Computed values

| Crystal | Space group | System | Theory | Result |
|---|---|---|---|---|
| HfCo₂Si₂ | I4/mmm, No. 139 | - | PBEsol | density 9.035 g/cm³; mean distance to the nearest neighbour 2.342 Å; lattice constant a 3.689 Å; lattice constant c 9.522 Å; mean distance from the Hf site to its 16 nearest neighbours 2.932 Å |
| SnGe3S4 | Pm | - | rSCAN | hole mass (harmonic mean over directions) 0.452 m_e |
| YFeAl | Amm2, No. 38 | - | PBE | lattice constant a 8.595 Å; lattice constant b 5.395 Å; lattice constant c 9.388 Å |
| MgZnCu | Imma, No. 74 | +1.2% uniaxial strain along [100] | LDA | volume 14.1 Å³/atom |